First-principles data

Calculations on a recoiling N atom in Si3N4 (β-Si3N4 structure, on a threefold axis, bonded to 3 Si, 182-atom cell at 0 K, kicked along [0.03 -0.27 0.24 1], 41° from pointing at a bonded neighbour, on a line that passes 0.9 Å from the N atom 2.7 Å ahead) with r²SCAN molecular dynamics yield a peak displacement of the struck atom (11.9 eV recoil) of 1.19 Å, a peak displacement of the struck atom (14.3 eV recoil) of 1.37 Å, a peak displacement of the struck atom (15.7 eV recoil) of 1.55 Å and a peak displacement of the struck atom (17.2 eV recoil) of 2.25 Å.